r²SCAN predicts that Au4 Sc1 Sr2 Y1 Zn4 in C2/m has an enthalpy of formation of -0.67 eV/atom.